First-principles data

We ran SevenNet-l3i5 (machine-learned potential) on AlIn$_{3}$O$_{6}$ (R3) and found that its formation enthalpy is -1.88 eV atom⁻¹. We ran BLYP on PbFe$_{2}$ (P6$_{3}$/mmc) (remark: doubtful: it includes the strain energy of another functional's geometry) and found that its formation enthalpy is 0.70 eV atom⁻¹. We ran r²SCAN on Ti$_{2}$PbGeO$_{6}$ (P4mm) (remark: doubtful: it includes the strain energy of another functional's geometry) and found that its formation enthalpy is -2.46 eV atom⁻¹. We ran GGA-PBEsol on NbTiPb$_{2}$O$_{6}$ (P4/mmm) and found that its formation enthalpy is -2.27 eV atom⁻¹. We ran PBE+D3 on zinc germanium nitride (R3m) and found that its formation enthalpy is -0.11 eV atom⁻¹. When CuAg (P4/mmm) is calculated with r²SCAN, the formation enthalpy is 0.12 eV atom⁻¹. We ran r²SCAN on AlTaTiC (P-3m1) (remark: doubtful: it includes the strain energy of another functional's geometry) and found that its formation enthalpy is -0.72 eV atom⁻¹. When Cu$_{2}$SSe (P3m1) is calculated with r2SCAN+D4 (remark: doubtful: it includes the strain energy of another functional's geometry), the formation enthalpy is -0.23 eV atom⁻¹. When Ta5NbV2C8 (P2/m) is calculated with LDA (remark: doubtful: it includes the strain energy of another functional's geometry), the formation enthalpy is -0.59 eV atom⁻¹. When YCrAl3 (Pnma) is calculated with GGA-PBE, the formation enthalpy is -0.21 eV atom⁻¹. We ran LDA on In$_{2}$KCl$_{3}$ (Immm) and found that its formation enthalpy is -1.38 eV atom⁻¹. We ran GGA-PBE on Cu$_{4}$Mn$_{5}$As$_{4}$ (C2/m) and found that its formation enthalpy is -0.02 eV atom⁻¹. We ran GGA-PBE on Y4VGa12 (Im-3m) and found that its formation enthalpy is -0.52 eV atom⁻¹. We ran LDA on CrVO4 (Cmmm) (started as Cmmm) (remark: doubtful: it includes the strain energy of another functional's geometry) and found that its formation enthalpy is -2.48 eV atom⁻¹. When Mo$_{2}$SSe$_{2}$Te (P3m1) is calculated with rev-vdW-DF2, the formation enthalpy is -0.59 eV atom⁻¹. We ran vdW-DF-cx on Pt3TeSe5 (P3m1) (remark: doubtful: it includes the strain energy of another functional's geometry) and found that its formation enthalpy is -0.37 eV atom⁻¹.